| Crystal | Space group | System | Functional | Remark | Result |
|---|---|---|---|---|---|
| VRh2Ga | P4/mmm | (110) surface, 3.9 Å film | DFT (PBEsol) | - | average DOS within approximately ±0.2 eV of the Fermi level 1.142 states/eV per atom |
| PtNi<sub>6</sub>Zn<sub>2</sub> | C2/m, No. 12 | (100) surface, 11.3 Å thick film | DFT (r2SCAN) | - | average DOS within approximately ±0.2 eV of the Fermi level 0.803 states/eV per atom; degree of spin polarisation around E<sub>F</sub> -50.66 %; largest local spin magnetic moment μ<sub>spin</sub> 0.961 μ_B |
| ScPdSi | Pnma, No. 62 | (001) surface, 14.9 Å thick film | hybrid DFT (HSE06) | - | average DOS within approximately ±0.2 eV of the Fermi level 0.527 states/eV per atom |
| Zr<sub>2</sub>AgZn<sub>6</sub> | P6/mmm, No. 191 | (11-20) surface, 7.6 Å thick film | vdW-DF3-opt2 | - | average DOS within approximately ±0.2 eV of the Fermi level 0.753 states/eV per atom |
| In<sub>6</sub>GaSn<sub>2</sub> | C2/m, No. 12 | (100) surface, 6.2 Å thick film | DFT (r2SCAN) | doubtful | average DOS within approximately ±0.2 eV of the Fermi level 0.383 states/eV per atom |
| LaPt<sub>2</sub>PdSi<sub>2</sub> | P-3m1, No. 164 | - | r2SCAN+SOC | - | average DOS within approximately ±0.2 eV of the Fermi level 0.377 states/eV per atom |
| MoRuNi | - | (010) film, thickness ≈ 8 Å, indices referred to the ordered cell, Co substituted for the outermost Ni | DFT (r2SCAN) | - | average DOS within approximately ±0.2 eV of the Fermi level 0.834 states/eV per atom; degree of spin polarisation around E<sub>F</sub> -16.18 %; largest local spin magnetic moment μ<sub>spin</sub> 1.789 μ_B |
| UBC | Cmcm | (100) surface, 7.2 Å film | DFT (PBEsol) | - | average DOS within approximately ±0.2 eV of the Fermi level 1.395 states/eV per atom |
| Ti<sub>6</sub>Al<sub>2</sub>C | Fm-3m, No. 225 | (111) surface, 18.9 Å thick film | hybrid DFT (HSE06) | - | average DOS within approximately ±0.2 eV of the Fermi level 0.359 states/eV per atom; degree of spin polarisation around E<sub>F</sub> -64.40 %; largest local spin magnetic moment μ<sub>spin</sub> 0.720 μ_B |
| LaZnGa<sub>3</sub> | P2<sub>1</sub>/m, No. 11 | (001) surface, 22.8 Å thick film | hybrid DFT (HSE06) | - | average DOS within approximately ±0.2 eV of the Fermi level 0.263 states/eV per atom |
| W<sub>2</sub>RuNi | - | (100) film, ~8 Å thick ({110} of the parent tetragonal lattice), outermost Ni replaced by Co | hybrid DFT (HSE06) | - | average DOS within approximately ±0.2 eV of the Fermi level 0.758 states/eV per atom |
| CaAuSb | P6<sub>3</sub>mc, No. 186 | (10-10) surface, 12.1 Å thick film | DFT (PBEsol) | - | average DOS within approximately ±0.2 eV of the Fermi level 0.215 states/eV per atom |
| NbNi<sub>4</sub> | Imma, No. 74 | - | BEEF-vdW | - | average DOS within approximately ±0.2 eV of the Fermi level 0.513 states/eV per atom |
| Sc<sub>3</sub>CoGa<sub>3</sub>Sn<sub>2</sub> | P-62m, No. 189 | (10-10) surface, 6.0 Å thick film | DFT (PBEsol) | - | average DOS within approximately ±0.2 eV of the Fermi level 0.703 states/eV per atom |
| IrNiCuAl | F-43m | - | rVV10 | - | average DOS within approximately ±0.2 eV of the Fermi level 0.471 states/eV per atom; avg. Fermi velocity v<sub>F</sub> 4.337 10⁵ m/s |
| Pt<sub>8</sub>Al | I4/mmm, No. 139 | (100) surface, 12.4 Å thick film | DFT (PBEsol) | - | average DOS within approximately ±0.2 eV of the Fermi level 1.137 states/eV per atom |